Calculated properties

When the band of the Ge-Si stretch of SiH2 bonded to C and Ge (one mode per cell) at the reacting site after the step SiH3CH3(g) → SiH2CH3* + H* (at neighbouring atoms of two dimers in one row (bare Si and bare Ge)) on clean Si(001)-2×1 (2.4 nm² cell) is calculated with r²SCAN+rVV10 (remark: the product may have lower forms), the mean bond distance of the stretching bonds is 2.375 Å and the Cartesian interatomic force constant along the bond is 8.4 eV/Å².

When the band of the antisymmetric N-H stretch of weakly hydrogen-bonded NH2 bonded to Si (3 modes per cell) at the reacting site before the step N-H* + Hf(NEtMe)4 → N-Hf(NEtMe)3* + HNEtMe on (101) facet of SiO₂ (α-cristobalite) terminated by NH₂ at an areal density of 4.9 nm⁻² (simulation cell of 1.6 nm²) is calculated with GGA-PBEsol (remark: one of several forms of this termination), the mean bond distance of the stretching bonds is 1.021 Å.